solid Co(C12H15Si)(cod) (C12H15Si has SMILES C[Si](C)(C)[c-]1ccc2ccccc21), molecular crystal of Pbca symmetry, primitive cell containing 8 formula units
functional: rev-vdW-DF2
average cobalt–carbon bond length: 2.075 Å
shortest H···H contact between neighboring molecules: 2.19 Å
shortest C···C contact between neighboring molecules: 3.35 Å
shortest intermolecular C···H distance: 2.80 Å